Simulation summary

* 1T-phase tungsten diselenide: HLE17 density of states within about 0.4 eV of the Fermi level 0.545 states/eV per atom
* NaAu3HfTe4 [No. 215], Hf_Na (q = 0), 36-atom simulation cell, with respect to the elemental phases: SevenNet-0 (machine-learned potential) defect formation energy 1.74 eV
* Ba2Mn2CoNiP4 [No. 21]: MACE-MPA-0 (machine-learned potential) shear modulus (Hill average) 43.20 GPa, Young's modulus (Hill average) 108.6 GPa, highest zone-centre vibration of the computed cell 330.0 cm⁻¹, energy of mixing from BaMnCoP2 and BaMnNiP2 in the I-4m2 structure 5.390 meV/atom, Poisson's ratio (Hill average) 0.257, longitudinal speed of sound in a polycrystal 4.842 km/s
* ZrTiZnGa [No. 119], (100) surface, d_slab = 8.3 Å: vdW-DF2 (remark: doubtful: it includes the strain energy of another functional's geometry) surface energy 1.19 J/m²
* Cu2SnS2Se [No. 36]: r2SCAN+SOC volume 21.0 Å³ per atom
* InSb3S6 [P21/m]: DFT (LDA) mean electron mass 0.40 electron masses
* TaRhP [No. 62], (001) surface, d_slab = 3.6 Å: HISS (remark: doubtful: it includes the strain energy of another functional's geometry) surface energy 2.47 J/m²
* Sc4Ru3Ga [No. 166]: SevenNet-l3i5 (machine-learned potential) (remark: without LO-TO splitting) top optical phonon 225 cm⁻¹
* TaMoS4 [No. 51], isolated sheet, 1-layer: PBEsol+DMFT largest lasting moment of a d shell in the paramagnet 0.141 μB, largest instantaneous moment of a d shell 1.748 μB, mass enhancement of the quasiparticles 1.068
* Sr2YS3 [No. 164]: rev-vdW-DF2 density of states within about 0.4 eV of the Fermi level 0.256 states/eV per atom
* CsTiSeS2 [No. 2], (100) surface, d_slab = 10.8 Å: GAM (remark: doubtful: it includes the strain energy of another functional's geometry) surface energy 0.18 J/m²
* PdSe6I2 [P-1], sheet, 2 layers: HSE03 electron affinity 4.42 eV
* Ag4In [I4/m]: DFT-r2SCAN volume 18.2 Å³ per atom
* K4ICl3 [No. 221]: DFT-PBEsol mean electronic relative permittivity 2.510, long-wavelength refractive index (mean over directions) 1.584, birefringence (extraordinary less ordinary index) 0.000
* NbRhSi [No. 62], Au_Rh, 1 of 8 replaced: DFT-r2SCAN substitution energy 1.82 eV
* Cs2SeCl6 [Fm-3m], (110) surface, 14.5 Å film: DFT-PBEsol theoretical smallest direct gap 2.693 eV